Calculations on a Zn atom (bonded to 4 O; 2.64 Å from the defect) at interstitial H (charge +1; as a hydroxyl; nearest metals In at 2.5 Å, Zn at 2.5 Å, Zn at 2.6 Å, Zn at 2.8 Å and Zn at 2.8 Å) in indium zinc oxide (amorphous, 1 In per 5 Zn) with DFT-r2SCAN (remark: not checked against measurements; a learned potential made the glass; includes a lasting rearrangement of the glass; without the cell's charged background, about 0.2 eV higher per unit of positive charge; with the core hole its sign may differ) yield an initial-state Zn 1s binding-energy shift (relative to its element's mean in the defect-free film) of 0.25 eV and an initial-state Zn 1s binding-energy shift (relative to the same atom without the defect) of 0.17 eV.
Calculations on a Zn atom (neighbours O at 1.97, 1.99 and 2.06 Å; H at 1.63 Å; nearest metal Zn at 2.81 Å; 1.63 Å from the defect) at interstitial H (charge -1; as H on metal; nearest metals Zn at 1.6 Å, Zn at 1.7 Å, Zn at 2.8 Å, Zn at 2.8 Å and Ga at 3.0 Å) in amorphous 2:1:3 indium-gallium-zinc oxide with DFT-r2SCAN (remark: not checked against measurements; a learned potential made the glass; usually not the lowest form at this charge; without the cell's charged background, about 0.2 eV higher per unit of positive charge; with the core hole its sign may differ) yield an initial-state Zn 1s binding-energy shift (relative to its element's mean in the defect-free film) of 0.47 eV and an initial-state Zn 1s binding-energy shift (relative to the same atom without the defect) of 0.25 eV.
Calculations on a Zn atom (bonded to 4 O; 2.45 Å from the defect) at interstitial H (charge +1; as a hydroxyl; nearest metals Zn at 2.4 Å, Zn at 2.4 Å, In at 2.6 Å, Ga at 2.7 Å and In at 2.9 Å) in amorphous In-Ga-Zn oxide (In:Ga:Zn = 5:1:6) with DFT-r2SCAN (remark: not checked against measurements; a learned potential made the glass; without the cell's charged background, about 0.2 eV higher per unit of positive charge; with the core hole its sign may differ) yield an initial-state Zn 1s binding-energy shift (relative to its element's mean in the defect-free film) of 0.31 eV and an initial-state Zn 1s binding-energy shift (relative to the same atom without the defect) of 0.36 eV.
Calculations on a Zn atom (bonded to 4 O; 3.20 Å from the defect) at interstitial H (charge -1; as H on metal; nearest metals In at 1.8 Å, In at 1.9 Å, In at 2.7 Å, In at 3.0 Å and Zn at 3.2 Å) in amorphous 3:2:1 indium-gallium-zinc oxide with DFT-r2SCAN (remark: not checked against measurements; a learned potential made the glass; usually not the lowest form at this charge; without the cell's charged background, about 0.2 eV higher per unit of positive charge; with the core hole its sign may differ) yield an initial-state Zn 1s binding-energy shift (relative to its element's mean in the defect-free film) of -0.40 eV and an initial-state Zn 1s binding-energy shift (relative to the same atom without the defect) of -0.22 eV.
Calculations on a Zn atom (bonded to 4 O; 3.69 Å from the defect) at interstitial H (charge -1; as H on metal; nearest metals In at 1.9 Å, In at 2.2 Å, Ga at 2.9 Å, Zn at 2.9 Å and In at 3.1 Å) in amorphous In-Ga-Zn oxide (In:Ga:Zn = 10:1:1) with DFT-r2SCAN (remark: not checked against measurements; a learned potential made the glass; usually not the lowest form at this charge; without the cell's charged background, about 0.2 eV higher per unit of positive charge; with the core hole its sign may differ) yield an initial-state Zn 1s binding-energy shift (relative to its element's mean in the defect-free film) of 0.00 eV and an initial-state Zn 1s binding-energy shift (relative to the same atom without the defect) of 0.07 eV.
With DFT-r2SCAN, we obtain for a Zn atom (neighbours O at 1.90, 1.92 and 1.95 Å; H at 1.74 Å; nearest metal In at 2.84 Å; 1.74 Å from the defect) at interstitial H (charge -1; as H on metal; nearest metals Zn at 1.7 Å, In at 2.2 Å, In at 2.4 Å, Zn at 3.1 Å and In at 3.1 Å) in indium zinc oxide (amorphous, 5 In per 1 Zn) (remark: not checked against measurements; a learned potential made the glass; usually not the lowest form at this charge; includes a lasting rearrangement of the glass; without the cell's charged background, about 0.2 eV higher per unit of positive charge; with the core hole its sign may differ) an initial-state Zn 1s binding-energy shift (relative to its element's mean in the defect-free film) of 0.29 eV and an initial-state Zn 1s binding-energy shift (relative to the same atom without the defect) of 0.40 eV.
Calculations on a Zn atom (bonded to 4 O; 2.59 Å from the defect) at interstitial H (charge +1; as a hydroxyl; nearest metals Zn at 2.4 Å, Zn at 2.5 Å, Zn at 2.6 Å, Zn at 3.2 Å and Zn at 3.2 Å) in gallium zinc oxide (amorphous, 1 Ga per 2 Zn) with DFT-r2SCAN (remark: not checked against measurements; a learned potential made the glass; without the cell's charged background, about 0.2 eV higher per unit of positive charge; with the core hole its sign may differ) yield an initial-state Zn 1s binding-energy shift (relative to its element's mean in the defect-free film) of -0.16 eV and an initial-state Zn 1s binding-energy shift (relative to the same atom without the defect) of -0.04 eV.
With DFT-r2SCAN, we obtain for a Zn atom (bonded to 4 O; 3.64 Å from the defect) at an O vacancy holding one H (charge -1; as H on metal; the missing O was bonded to 1 In and 2 Zn; nearest metals Zn at 1.7 Å, Zn at 1.9 Å, In at 2.1 Å, Zn at 3.3 Å and Zn at 3.5 Å) in amorphous In-Zn oxide (In:Zn = 1:1) (remark: not checked against measurements; a learned potential made the glass; it may ionize in a larger cell; metals trap two of the electrons, and in HSE06 such forms are almost never as stable as charge +1; without the cell's charged background, about 0.2 eV higher per unit of positive charge; with the core hole its sign may differ) an initial-state Zn 1s binding-energy shift (relative to its element's mean in the defect-free film) of 0.18 eV and an initial-state Zn 1s binding-energy shift (relative to the same atom without the defect) of 0.07 eV.